Computed values

Crystal; Symmetry; Theory; Result
CsBaIrH6; F-43m; DFT (r2SCAN); volume 16 Å³/atom
Tl2SrCl4; P4/mmm; r²SCAN+rVV10; formation energy -1.9 eV/atom